Pt5Co, (110)-oriented slab, about 8 Å thick ({100} on the underlying cubic axes), with Fe for the outermost Co
functional: DFT (LDA)
electronic DOS in a window of about ±0.2 eV centered on the Fermi energy: 1.421 states/eV per atom
near-EF spin polarization: -8.00 %
largest on-site spin moment: 3.122 μB

TiHf2Te6 (#12), free-standing 2D crystal, 1 layer
functional: optB88-vdW
electronic DOS in a window of about ±0.2 eV centered on the Fermi energy: 0.333 states/eV per atom